r²SCAN predicts that a zirconium-on-thorium substitution in tetragonal Cr<sub>2</sub>ThSi<sub>2</sub> (I4/mmm) (1 in 5) has a density of states within about 0.4 eV of the Fermi level of 0.486 states/eV per atom, a net spin moment of the cell of 0.000 μB and a largest spin moment on one atom of 2.715 μB.
PET-OMAD-S (machine-learned potential) gives hexagonal VAl (P-6m2) a volume of 14.1 Å³/atom.
PET-OMat-S (machine-learned potential) gives cubic AlN (F-43m) a Poisson's ratio (Hill average) of 0.229, a longitudinal speed of sound in a polycrystal of 10.59 km/s, a transverse speed of sound in a polycrystal of 6.278 km/s and an elastic Debye temperature of 940.4 K. As measured, AlN (P63mc) has a Debye temperature of 950 K. As measured, AlN (hexagonal, P63mc) has a Poisson's ratio of 0.25 (ceramic). As measured, AlN (wurtzite, P63mc) has a longitudinal speed of sound of 10127 m/s, or 10.127 km/s and a transverse speed of sound of 6333 m/s, or 6.333 km/s.
GGA-PBEsol predicts that hexagonal AlCo (P6<sub>3</sub>/mmc) has a net magnetic moment of 0.28 μB/atom.
GGA-PBEsol gives a nitrogen-on-oxygen substitution (next to 4 Mg and 2 Zn) in tetragonal ordered Mg<sub>0.5</sub>Zn<sub>0.5</sub>O (P4/mmm) (1 in 16) (remark: doubtful: the moment doesn't fit the electron count, so bands are partly filled on this k-mesh) a calculated widest gap near the Fermi level of 1.135 eV and a calculated gap between filled and empty levels of 0.000 eV. Experimentally, Mg0.5Zn0.5O (alloy) has a band gap of 4.5 eV (film, metastable solid solution).
PET-MAD-S 1.6 (machine-learned potential) predicts that rhombohedral AlCu<sub>2</sub>Ag<sub>2</sub> (R3m) has an elastic constant C44 of 30.78 GPa and a Poisson's ratio (Hill average) of 0.346.
r²SCAN+rVV10 predicts that the (100) surface of AgCoGaO3 (Pmn21) (8.0 Å film) has a density of states within about 0.2 eV of the Fermi level of 0.131 states/eV per atom, a spin polarisation near the Fermi level of -53.83 % and a largest spin moment on one atom of 2.623 μB.
rev-vdW-DF2 gives a phosphorus-on-tellurium substitution (site 1 of 3) in orthorhombic ordered MoSe<sub>0.5</sub>Te<sub>1.5</sub> (Pmm2) (1 in 12) a lattice constant a of 3.466 Å, a lattice constant b of 13.66 Å, a lattice constant c of 5.997 Å, a mean distance from the doped site to its 3 nearest neighbours of 2.392 Å and a change in volume per atom of -2.192 %.
DFT-LDA predicts that a slab cut parallel to the (0001) plane of Si<sub>3</sub>N<sub>4</sub> (about 7 Å thick, with P for the outermost N) has an electron affinity of 4.70 eV.
GGA-PBEsol gives neutral antisite tantalum on the silver sublattice in trigonal Cu<sub>3</sub>AgTa<sub>2</sub> (P3m1) (24-atom cell, from the pure elements) a formation energy of 1.17 eV.
r²SCAN gives the (010) surface of Na2SeO4 (Fddd) (10.4 Å film) an electron affinity of 3.41 eV.
GGA-PBEsol predicts that a neutral vacancy on the germanium sublattice (site 3 of 4) in monoclinic ordered Si<sub>0.5</sub>Ge<sub>0.5</sub> (Cm) (under -2% of biaxial strain in the (11-20) plane ({110} on the underlying cubic axes), 32-atom cell) has a mean outward shift of the defect site's first shell of neighbours of -0.468 Å and a largest shift of a host atom of 0.850 Å.
RPBE predicts that the (001) surface of NbPt2 (Immm) (8.5 Å film) has a density of states within about 0.2 eV of the Fermi level of 1.110 states/eV per atom.
GGA-PBEsol predicts that monoclinic CoPtIr<sub>2</sub>Si<sub>4</sub> (Pm) has a density of states within about 0.4 eV of the Fermi level of 0.291 states/eV per atom.
optB88-vdW predicts that orthorhombic ordered Zr<sub>0.2</sub>Ti<sub>0.8</sub>N (Immm) (remark: doubtful: it includes the strain energy of another functional's geometry) has a formation energy of -1.91 eV/atom.
AM05 gives the (001) surface of TiO2 (Pnma) (4.5 Å film) an electron affinity of 3.90 eV. When TiO2 (rutile, P42/mnm) is measured, the electron affinity is 3.9 eV (approximate).
HSE06@PBE gives a neutral vacancy on the germanium sublattice in alpha-cristobalite GeO<sub>2</sub> (P4<sub>1</sub>2<sub>1</sub>2) (24-atom cell) (remark: doubtful) a calculated widest gap near the Fermi level of 2.742 eV. Experiment gives undoped GeO2 (amorphous) an optical gap of 5.6 eV (absorption edge, fused glass).
GGA-PBE gives cubic Al<sub>2</sub>CoRu (Fm-3m) a lattice constant a of 5.870 Å.
r²SCAN+D3(BJ) predicts that tetragonal Zn<sub>2</sub>SiGeAs<sub>4</sub> (I-4) has a calculated widest gap near the Fermi level of 1.039 eV and a calculated gap between filled and empty levels of 1.039 eV.
revPBE predicts that trigonal InScYN<sub>3</sub>(11-20) surface (P3m1) (8.4 Å film) has an ionization energy of 3.11 eV.
revPBE gives C40 TaSi<sub>2</sub>(0001) surface (8.7 Å film) a work function of 4.05 eV. When TaSi2 (P6222) is measured, the work function is 4.71 eV (298 K).
PBE+D3 gives Al4PSbAs2 (Cm) (remark: doubtful) a mean electron effective mass of 0.32 m_e.
SevenNet-l3i5 (machine-learned potential) predicts that a selenium-on-sulfur substitution in cubic NiPS (P2<sub>1</sub>3) (1 in 8) has a substitution energy of 0.18 eV.
r²SCAN predicts that the (001) surface of epsilon-FeSi (P213) (8.8 Å film) has a work function of 4.41 eV.
GGA-PBE predicts that rhombohedral Zn<sub>3</sub>HgCdS<sub>5</sub>(11-20) surface (R3m) (5.9 Å film) has a calculated band gap of 2.36 eV.
AM05 gives rhombohedral SbAs(11-20) surface (R3m) (6.1 Å film) a surface energy of 0.50 J/m2.
GGA-PBE predicts that the (11-20) surface of MoGeC2 (P3m1) (6.4 Å film) has a work function of 4.67 eV.
GGA-PBE gives B2 RhFe(110) surface (4.3 Å film) a work function of 4.70 eV.
r²SCAN+D4 gives hexagonal AlSrSi (P-6m2) a density of states within about 0.2 eV of the Fermi level of 0.387 states/eV per atom and a mean Fermi velocity of 6.010 10⁵ m/s.
rSCAN gives trigonal Sc<sub>3</sub>C<sub>2</sub>F(11-20) surface (P-3m1) (5.0 Å film) (remark: doubtful: it includes the strain energy of another functional's geometry) a surface energy of 2.40 J/m2.
r²SCAN gives Cd2SnS3 (P21/m) a volume of 21.7 Å³/atom.
GGA-PBEsol gives rhombohedral GaAlO<sub>3</sub> (R-3) a density of 5.258 g/cm³, a mean distance to the nearest neighbour of 1.884 Å, a lattice constant a of 4.886 Å, a lattice constant c of 13.26 Å and a mean distance from Al to its 6 nearest neighbours of 1.918 Å.